[r2SCAN+rVV10] amorphous SiO₂ slab bearing 4.1 OH per square nanometer of surface, band of the C-C stretch of CH3 bonded to C (mixed with the N-C stretch of CH2 bonded to C and N; the lower in wavenumber of 2 such; 2 modes per cell) at the reacting site after the step O-H* + O-Hf(NEtMe)3* → (O)2Hf(NEtMe)2* + HNEtMe (earlier: Hf(NEtMe)4 binds at O-H and loses NEtMe as HNEtMe), 1.5 nm² supercell (remark: one small patch, and a learned potential made the glass; the product may have lower forms): bond length averaged over the stretching bonds = 1.525 angstrom, Cartesian interatomic force constant along the bond = 17.6 eV/Å², share of the assigned vibration in the band = 31 %